β-Ga₂O₃, La-for-Ga substitution, neutral defect on the octahedrally coordinated Ga site, orientation-averaged by r2SCAN + T-matrix and Boltzmann transport (remark: this method missed its lab check) → lattice thermal conductivity at 300 K (1e17 defects/cm³) 18.7 W/(m K), lattice thermal conductivity at 300 K (1e18 defects/cm³) 18.6 W/(m K), lattice thermal conductivity at 300 K (1e19 defects/cm³) 17.4 W/(m K), lattice thermal conductivity at 300 K (1e20 defects/cm³) 12.7 W/(m K), lattice thermal conductivity at 300 K (1e21 defects/cm³) 5.60 W/(m K)
3C-SiC [F4̄3m, No. 216], Ir-for-Si substitution, 1E20 defects/cc, defect charge +1, free-carrier scattering off by HSE06 (partly with r2SCAN force constants) + T-matrix and Boltzmann transport (remark: the same calculation in r2SCAN missed its lab check on dopants that give free carriers; the defect's scattering is probably a little low; from a small supercell, whose images affect the defect strongly) → lattice thermal conductivity at 300 K (with only the defect's force-constant change) 388 W/(m K)
alpha-Al₂O₃, P-for-O substitution, -1 charge state, 1 × 10²⁰ defects per cm³, excluding scattering by free carriers, isotropic average by r2SCAN + T-matrix and Boltzmann transport (remark: this method missed its lab check on dopants that give free carriers; the defect's scattering is probably a little low) → lattice thermal conductivity at 300 K (with only the defect's force-constant change) 29.6 W/(m K)
beta-Si₃N₄ [P6₃/m, No. 176], Sc-for-Si substitution, -1 charge state, 1 × 10²⁰ defects per cm³, excluding scattering by free carriers, isotropic average by r2SCAN + T-matrix and Boltzmann transport (remark: this method missed its lab check on dopants that give free carriers; the defect's scattering is probably a little low; this method makes the pure crystal's conductivity far too high) → lattice thermal conductivity at 300 K (with only the defect's force-constant change) 89.9 W/(m K)
ZnInGaO₄ [R3m, No. 160], F interstitial, ordered structure, charge state -1, phonon-carrier scattering neglected, defect concentration 1×10²⁰ cm⁻³, directionally averaged by r2SCAN + T-matrix and Boltzmann transport (remark: this method missed its lab check on dopants that give free carriers; the defect's scattering is probably a little low; the real, disordered material conducts heat much less well) → lattice thermal conductivity at 300 K (free paths limited by boundaries to 20 nm) 5.02 W/(m K), lattice thermal conductivity at 300 K (free paths limited by boundaries to 100 nm) 8.61 W/(m K), lattice thermal conductivity at 300 K (free paths limited by boundaries to 1000 nm) 14.5 W/(m K)
c-BN, As-for-B substitution, uncharged defects, concentration 1×10^20 cm^-3 by r2SCAN + T-matrix and Boltzmann transport (remark: this method missed its lab check) → lattice thermal conductivity at 300 K (with only the defect's mass change) 353 W/(m K), lattice thermal conductivity at 300 K (with only the defect's force-constant change) 343 W/(m K)
wurtzite GaN [P63mc], averaged over directions by r2SCAN + Boltzmann transport (3- and 4-phonon scattering) (remark: only informally compared with measurements) → lattice thermal conductivity at 300 K (isotopically pure) 332 W/(m K)
wurtzite AlN [P63mc], Sn on Al's site, charge -1, no free-carrier scattering, 1e20 defects/cm³, averaged over directions by r2SCAN + T-matrix and Boltzmann transport (remark: this method missed its lab check on dopants that give free carriers; the defect's scattering is probably a little low) → lattice thermal conductivity at 300 K (free paths limited by boundaries to 20 nm) 26.2 W/(m K), lattice thermal conductivity at 300 K (free paths limited by boundaries to 100 nm) 49.1 W/(m K), lattice thermal conductivity at 300 K (free paths limited by boundaries to 1000 nm) 67.9 W/(m K)
ZnO by HSE06 (partly with r2SCAN force constants) + Boltzmann transport (3- and 4-phonon and isotope scattering) (remark: not checked against measurements) → lattice thermal conductivity at 300 K (perpendicular to c) 53.5 W/(m K), lattice thermal conductivity at 300 K (along c) 55.4 W/(m K); vs lab value: thermal conductivity = 54 W/(m K) (single crystal, along c, 300 K)
zinc blende Ge₀.₅Si₀.₅, H interstitial, modeled as ordered, q = +1 defects at 1E20/cm³, no phonon scattering by electrons or holes by HSE06 (partly with r2SCAN force constants) + T-matrix and Boltzmann transport (remark: the same calculation in r2SCAN missed its lab check on dopants that give free carriers; the real, disordered material conducts heat much less well; rough, as an atom is too loosely held to be harmonic) → lattice thermal conductivity at 300 K (free paths limited by boundaries to 20 nm) 9.26 W/(m K), lattice thermal conductivity at 300 K (free paths limited by boundaries to 100 nm) 22.1 W/(m K), lattice thermal conductivity at 300 K (free paths limited by boundaries to 1000 nm) 46.6 W/(m K)
zinc-blende GaAs [F-43m], Sb on Ga's site, charge +2, no free-carrier scattering, 1e20 defects/cm³ by r2SCAN + T-matrix and Boltzmann transport (remark: this method missed its lab check on dopants that give free carriers; the defect's scattering is probably a little low; the change in the bonds probably reaches beyond the atoms calculated) → lattice thermal conductivity at 300 K (free paths limited by boundaries to 20 nm) 6.07 W/(m K), lattice thermal conductivity at 300 K (free paths limited by boundaries to 100 nm) 12.9 W/(m K), lattice thermal conductivity at 300 K (free paths limited by boundaries to 1000 nm) 23.5 W/(m K)
C [Fd3̄m, No. 227], substitutional Er impurity, 1E20 defects/cc, defect charge -1, free-carrier scattering off by PBEsol (partly with r2SCAN force constants) + T-matrix and Boltzmann transport (remark: the same calculation in r2SCAN missed its lab check on dopants that give free carriers; from a small supercell, whose images affect the defect strongly) → lattice thermal conductivity at 300 K (free paths limited by boundaries to 20 nm) 60.2 W/(m K), lattice thermal conductivity at 300 K (free paths limited by boundaries to 100 nm) 151 W/(m K), lattice thermal conductivity at 300 K (free paths limited by boundaries to 1000 nm) 270 W/(m K)
Ge, substitutional Y impurity, q = -1, Y relaxed off-site, no electron–phonon scattering by HSE06 (partly with r2SCAN force constants) + T-matrix and Boltzmann transport (remark: the same calculation in r2SCAN missed its lab check on dopants that give free carriers; rough, as it's largely extrapolated to long waves; from a small supercell, whose images affect the defect strongly; rough, as an atom is too loosely held to be harmonic) → lattice thermal conductivity at 300 K (1e21 defects/cm³) 7.49 W/(m K)
bromellite (BeO), Mg-for-Be substitution, -2 charge state, 1 × 10²⁰ defects per cm³, excluding scattering by free carriers, isotropic average by PBEsol (partly with r2SCAN force constants) + T-matrix and Boltzmann transport (remark: the same calculation in r2SCAN missed its lab check on dopants that give free carriers; the defect's scattering is probably a little low) → lattice thermal conductivity at 300 K (with only the defect's force-constant change) 103 W/(m K)
MgO, Zn interstitial, +2 charge state, excluding phonon scattering by free carriers by HSE06 (partly with r2SCAN force constants) + T-matrix and Boltzmann transport (remark: the same calculation in r2SCAN missed its lab check on dopants that give free carriers; the defect's scattering is probably a little low) → lattice thermal conductivity at 300 K (1e17 defects/cm³) 54.8 W/(m K), lattice thermal conductivity at 300 K (1e18 defects/cm³) 54.1 W/(m K), lattice thermal conductivity at 300 K (1e19 defects/cm³) 49.2 W/(m K), lattice thermal conductivity at 300 K (1e20 defects/cm³) 31.4 W/(m K), lattice thermal conductivity at 300 K (1e21 defects/cm³) 11.9 W/(m K)